PBEsol+DMFT run on CoFeGa (P3m1), constrained to the FeCoAl lattice finished: calculated band gap = 0.00 eV